First-principles data

Task: estimate the ωB97X-D3(BJ) result for the reactant complex of the gas-phase reaction MoH2Cp2 + SiH3NHSiH3 → MoH(N(SiH3)2)Cp2 + H2 (singlet; second reactant: a molecular model of an imide bridge; surface modeled: silicon nitride).
Answer: hydrogen–hydrogen distance for the bond formed by the reaction 1.98 angstrom and H–H Mayer bond order (bond formed in the reaction) 0.00

Q: What does PBE0-D3(BJ)/SMD//B3LYP-D4 give for the aqueous cleavage of the Y-O bond of YCl2(H2O)-OY(OH)2(H2O) (a cluster model of Y2O3) by acid hydrolysis with H3O⁺ (3 further explicit waters, etchant at 1 mol/L, hydrolysis) (remark: this method missed its lab check; the metal has fewer neighbors than in many solids, so may react far more easily than its film; the metal may hold too few waters; ωB97M-V's barriers on metals are below measured ones; forms with a further bridge, which can be much lower, were left out)?
A: The ΔG‡(25 °C, largest rise from reactants or any earlier minimum) is 49.7 kJ mol⁻¹ and the log10 of the pseudo-first-order Eyring rate constant per bond in s⁻¹ at 25 °C and 1 mol/L etchant is 4.1.

Task: estimate the ωB97X-D3(BJ) result for gaseous WSF⁻ (triplet, anion of: fluorosulfidotungsten) (remark: a ground state's spin is unsure).
Answer: harmonic vibrational wavenumber (mode 1 of 4, in increasing order) 32 1/cm, harmonic vibrational wavenumber (mode 2 of 4, in increasing order) 36 1/cm, harmonic vibrational wavenumber (mode 3 of 4, in increasing order) 527 1/cm and harmonic vibrational wavenumber (mode 4 of 4, in increasing order) 574 1/cm

Q: What does DD-PBE0 on HSE06 geometries give for Mg on Zn's site next to a vacancy of Zn in wurtzite ZnO in P63mc (charge +1, spin 3/2, about Cs symmetry, nucleus: O with 3 Zn at 2.00 to 2.01 Å, with the most spin, mean of 2 alike)?
A: The ¹⁷O isotropic hyperfine coupling constant is -16.9 MHz, the anisotropic ¹⁷O hyperfine coupling constant b (A∥ = a + 2b) is -40.6 MHz, the quadrupolar coupling constant χ of oxygen-17 is -12.8 MHz and the atomic spin population (Voronoi partitioning) is 0.827 electrons.

Q: What does GGA-PBEsol give for tantalum nitride (TaN) in Fm-3m ((001)[110] shear loading, all other σij = 0) (remark: in r2SCAN the structure is unstable, or nearly so, even before it's strained)?
A: The Cauchy shear stress at 16.6% shear strain is 9.72 GPa, the Cauchy shear stress at 17.5% shear strain is 9.84 GPa, the Cauchy shear stress at 21% shear strain is 11.4 GPa, the Cauchy shear stress at 24.5% shear strain is 14.2 GPa, the Cauchy shear stress at 28% shear strain is 17.6 GPa and the Cauchy shear stress at 31.5% shear strain is 20.9 GPa.

Q: What does r2SCAN-D4//ωB97X-D3(BJ) give for the gas-phase reaction e + ZrClI → ZrCl + I⁺ + 2e (remark: not checked against measurements; includes a large, rough spin-orbit shift; a ground state's spin is unsure)?
A: The Eth (thermochemical, 0 K) is 14.21 eV.

Q: What does r2SCAN on r2SCAN+rVV10 geometries give for the reaction Hf-O + NH3 → Hf-NH2 + H-O of one molecule with one Hf-O bond in amorphous HfSiO4 (at one 1.93 Å bond picked for a low transition state, with the attacked Hf bonded to 6 O, and the leaving O to 2 Hf at an angle of 144° to the bond) (remark: not checked against measurements; a learned potential made the glass; other bonds change too; the search is unsure in glasses with a metal)?
A: The initial-state energy (molecule next to the bond) referenced to the free gas and the bare glass is -0.43 eV.

Task: estimate the DD-PBE0 on HSE06 geometries result for Sn on Hf's site next to a vacancy of O in monoclinic HfO2 in P21/c (charge -1, spin 1/2, on the O site with 3 Hf at a mean 2.08 Å, about C1 symmetry).
Answer: summed spin population Σρ(Hf) 0.28 electrons, summed spin population Σρ(O) 0.35 electrons and summed spin population Σρ(Sn) 0.38 electrons

Q: What does transition-state theory on optB88-vdW//r2SCAN+rVV10 give for the reaction MoO2Cl2 → MoO2Cl* + Cl* at a full inhibitor layer of (diethylamino)trimethylsilane (bound by SiMe3(NEt2) → C4H10N* + SiC3H9*; 1.3 per nm²), less one molecule per cell, on bare (110) face of molybdenum (1.54 nm² supercell, gas pressure 10 Pa) (remark: not checked against measurements; an upper limit; with estimated vibrations)?
A: The base-10 logarithm of the per-site net rate in s⁻¹ at 250 °C, assuming no competing reactions is 4.2, the base-10 logarithm of the per-site net rate in s⁻¹ at 400 °C, assuming no competing reactions is 4.2 and the base-10 logarithm of the per-site net rate in s⁻¹ at 550 °C, assuming no competing reactions is 4.1.

Task: estimate the B3LYP-D4/C-PCM result for the third transition state in the aqueous cleavage of the Zr-O bond of Zr(OH)3-OSi(OH)3 (a cluster model of a silicate of Zr) by H2O2 (keeping its O-O bond) (3 further explicit waters, etchant at 1 mol/L, a path on which the metal first binds the new group; at this point: Zr-O forms and 2 H transfers).
Answer: internuclear distance of the scissile Zr–O bond to the leaving group 2.255 angstrom, magnitude of the imaginary vibrational frequency 645 1/cm, interatomic distance r(Zr-O) for the developing bond 2.111 angstrom and ∠(incoming group···central atom–leaving group) 88 °

Q: What does r2SCAN+rVV10 give for ZrO2:In (Pca2₁, 6.25% cation-site substitution, 1.56% of O sites vacant for charge balance) ((001) film, -2% biaxial strain, one Zr30In2O63 SQS)?
A: The ρ is 6.220 g/cc and the effective infrared-active mode frequency is 319 1/cm.

Q: What does detailed balance with unit sticking on rev-vdW-DF2 give for SiF2 adsorbed on Si-terminated C49-TiSi2(021) (axes a < c < b) (remark: this method missed its lab check on binding energies)?
A: The log10 of the thermal desorption rate constant k_des in s⁻¹ at 200 °C is -2.5, the log10 of the thermal desorption rate constant k_des in s⁻¹ at 300 °C is 0.8 and the log10 of the thermal desorption rate constant k_des in s⁻¹ at 400 °C is 3.1.

Task: estimate the r2SCAN-D4//ωB97X-D3(BJ) result for the reaction GaCl2(OCH2CF3)(g) + e⁻ → GaCl2(g) + OCH2CF3⁻(g) (remark: not checked against measurements).
Answer: Eth (thermochemical, 0 K) 1.20 eV

Q: What does HSE06 ΔSCF give for a Si atom (bonded to 1 H at 1.48 Å and 3 C at 1.89 to 1.90 Å; 0.7 Å into the 4H-SiC from the interface at the Si face (0001) of 4H-SiC) in a stack of nitrided SiO2/4H-SiC (polar faces) (remark: atoms' shifts narrowly missed their lab check; one small model of the interface; the frozen core made Si's shifts 12% too large in test molecules)?
A: The Si 2p binding energy shift relative to the average inside the 4H-SiC is -0.02 eV.

Task: estimate the RPBE//r2SCAN+rVV10 result for O-covered Pt(111) at a coverage of 3.7 O atoms/nm², starting from the clean surface (0.80 nm² surface cell) (remark: r2SCAN+rVV10 missed its lab check on level shifts; r2SCAN+rVV10's magnetism here may be an artefact).
Answer: work function 5.62 eV and change in surface work function compared with the surface before modification 0.12 eV

Task: estimate the LDA on r2SCAN+rVV10 geometries result for paired Mg_Al and O_N substituents at the 180° DW on (21-30) in wz-AlN (IDB* with kinks 2.5 u.c. apart, migration step = shift of the existing kinks, q = 0, r1 = (0.333, 0.667, 0), r2 = (0.333, 0.667, -0.5) (fractional, nonpolar parent cell), A_wall = 82 Å² per defect) (remark: not checked against measurements).
Answer: Eb (wall step through the defect, easier direction) 0.472 eV, energy barrier for the domain wall to step through the defect in the harder direction 0.764 eV, largest overall uphill energy for the domain wall to get past the defect, easier of the two directions 1.160 eV, overall barrier to wall passage through the defect, higher-barrier direction 1.557 eV and energy barrier for moving the defect-free domain wall over the same wall area 0.976 eV

Task: estimate the GGA-PBEsol result for the asymmetric 40.5° grain boundary (5 -14 3)/(-5 -13 6) (Σ23) in fcc Cu (remark: not checked against measurements).
Answer: excess energy of the grain boundary per unit area 1.1 J/m²

Task: estimate the harmonic transition-state theory on RPBE//rev-vdW-DF2 result for the reaction cyclo[C(CH2CH3)(SiCl2)CHCHCHCH]* → (EtCp)* + SiCl2* on Ni-terminated δ-Ni2Si(100) (axes b < a < c).
Answer: log10 of the forward rate constant in s⁻¹ at 200 °C 4.3, log10 of the forward rate constant in s⁻¹ at 300 °C 6.1, log10 of the forward rate constant in s⁻¹ at 400 °C 7.4 and log10 of the reverse rate constant in s⁻¹ at 300 °C, per site at unit coverages 3.3

Task: estimate the RPBE result for H (interstitial) at the CoSi2/3C-SiC coincidence interface ((111)∥(111), both Si-terminated) (A = 1.10 nm² per solute, coincidence lattice of 9:13 surface meshes, azimuthal rotation 13.9°, SiC strained by 1.5% and 1.5%) (remark: the same calculation in r2SCAN missed its lab check; an idealized interface, with no sites tried inside the SiC).
Answer: Rice-Wang change in work of separation per solute atom, solute on the CoSi2 fracture surface (negative if embrittling) -0.27 eV

Task: estimate the LDA on r2SCAN+rVV10 geometries result for a vacuum-separated Hf0.5Zr0.5O2 (101) slab containing 8 cation planes and constructed from the non-centrosymmetric orthorhombic structure (space group Pca2_1) (P ∥ c, alternating Hf/Zr planes, ε_biaxial = +3%, clean) (remark: not checked against measurements; it may have no barrier to the lower form; only metastable).
Answer: vacuum level difference between the polar faces (positive minus negative) -0.97 eV

Task: estimate the r2SCAN+rVV10 result for one Ti atom on free-standing monolayer 1H-MoS2 with a vacancy of one Mo and all its six S neighbours (remark: not checked against measurements; the top is a crossing of two electronic states; the empty opening is metastable; assumes that the spin changes freely; leaving the opening costs more).
Answer: activation energy for penetration of the sheet from the site where it lands 0.24 eV

Task: estimate the rev-vdW-DF2 result for substitutional N at the Nb site 0.7 Å below the Si-terminated NbSi2(10-12) surface (N displaced from the lattice site after relaxation) (remark: metastable, as a structure with a displaced host atom lies lower).
Answer: vertical offset of N above the highest atoms of the clean substrate -1.09 angstrom, deviation of the nitrogen atom from the regular lattice position 1.47 angstrom, nearest N–Si separation 1.74 angstrom, N Bader charge -2.15 e and maximum host-atom displacement Δr_max 0.84 angstrom

Task: estimate the r2SCAN+rVV10 result for a surface Rh atom (bonded to 9 Rh, and to Ru of the adsorbate; level with the adsorbate-free surface's top heavy atom; one of 2 alike) beside intact adsorbed Ru(EtCp)2 on bare Rh(111) (coverage 1.01 per nm²) (remark: partly dissociated, with a bond stretched by over 18%).
Answer: minimum Rh–Rh bond length 2.65 angstrom, longest Rh–Rh bond length 2.76 angstrom and Rh–Ru bond length to the adsorbate 2.70 angstrom

Task: estimate the CCSD(T)//ωB97X-D3(BJ) result for the dipolar dissociation (DD) channel e⁻ + YCl2(NCO) → [NCO]⁻ + [YCl2]⁺ + e⁻ (gas phase) (remark: not checked against measurements).
Answer: Eth (thermochemical, 0 K) 8.42 eV